Simulation summary

CoCaO3 (space group P21/m) was studied in r²SCAN+U, where its mean Bader charge on calcium atoms equals 1.57 e, its mean Bader charge on cobalt atoms equals 1.65 e and its mean Bader charge on oxygen atoms equals -1.07 e.
PuKCs2Br5 (space group Cmc21) was studied in r²SCAN+U, where its mean Bader charge on cesium atoms equals 0.85 e, its mean Bader charge on potassium atoms equals 0.84 e, its mean Bader charge on plutonium atoms equals 1.51 e and its mean Bader charge on bromine atoms equals -0.81 e.
Within r²SCAN, SrIrO4 (space group Cmc21) is found to have a mean Bader charge on strontium atoms of 1.67 e, a mean Bader charge on iridium atoms of 2.29 e and a mean Bader charge on oxygen atoms of -0.99 e.
Within r²SCAN, Rh4TaY2Ge3 (space group P-4m2) is found to have a mean Bader charge on yttrium atoms of 1.78 e, a mean Bader charge on tantalum atoms of 1.17 e, a mean Bader charge on rhodium atoms of -1.06 e and a mean Bader charge on germanium atoms of -0.17 e.
Within r²SCAN, NbV6Mo3 (space group P21/m) is found to have a mean Bader charge on niobium atoms of -0.14 e, a mean Bader charge on vanadium atoms of 0.42 e and a mean Bader charge on molybdenum atoms of -0.80 e.
NbRu2Pd (space group P4/mmm) was studied in r²SCAN, where its mean Bader charge on niobium atoms equals 1.39 e, its mean Bader charge on ruthenium atoms equals -0.38 e and its mean Bader charge on palladium atoms equals -0.63 e.
HgH2S (space group C2/m) was studied in r²SCAN+rVV10, where its mean Bader charge on mercury atoms equals 0.01 e, its mean Bader charge on hydrogen atoms equals 0.01 e and its mean Bader charge on sulfur atoms equals -0.03 e.
Within r²SCAN+rVV10, Y2Se5 (space group Cmcm) is found to have a mean Bader charge on yttrium atoms of 1.92 e and a mean Bader charge on selenium atoms of -0.77 e.
Within r²SCAN, Sn2GaCa2 (space group P4/mbm) is found to have a mean Bader charge on calcium atoms of 1.35 e, a mean Bader charge on gallium atoms of -0.51 e and a mean Bader charge on tin atoms of -1.09 e.
Pt9Ti2Hf (space group P4/mmm) was studied in r²SCAN, where its mean Bader charge on hafnium atoms equals 2.00 e, its mean Bader charge on titanium atoms equals 1.70 e and its mean Bader charge on platinum atoms equals -0.60 e.
Ga9Co3Y2 (space group Cmcm) was studied in r²SCAN, where its mean Bader charge on yttrium atoms equals 1.58 e, its mean Bader charge on cobalt atoms equals -0.56 e and its mean Bader charge on gallium atoms equals -0.16 e.
SnCo5Sc2B2 (space group P4/mbm) was studied in r²SCAN, where its mean Bader charge on scandium atoms equals 1.56 e, its mean Bader charge on cobalt atoms equals -0.41 e, its mean Bader charge on tin atoms equals 0.05 e and its mean Bader charge on boron atoms equals -0.56 e.
Pu3PaK4S8 (space group R-3m) was studied in r²SCAN+rVV10, where its mean Bader charge on potassium atoms equals 0.80 e, its mean Bader charge on protactinium atoms equals 2.20 e, its mean Bader charge on plutonium atoms equals 1.73 e and its mean Bader charge on sulfur atoms equals -1.32 e.
Ti2PaNa3S6 (space group C2/m) was studied in r²SCAN, where its mean Bader charge on sodium atoms equals 0.86 e, its mean Bader charge on protactinium atoms equals 2.23 e, its mean Bader charge on titanium atoms equals 1.58 e and its mean Bader charge on sulfur atoms equals -1.33 e.
Au2AgBa3 (space group Cmmm) was studied in r²SCAN, where its mean Bader charge on barium atoms equals 1.20 e, its mean Bader charge on silver atoms equals -1.01 e and its mean Bader charge on gold atoms equals -1.29 e.
Pd2Sc2Si3 (space group Cmcm) was studied in r²SCAN, where its mean Bader charge on scandium atoms equals 1.58 e, its mean Bader charge on palladium atoms equals -0.92 e and its mean Bader charge on silicon atoms equals -0.44 e.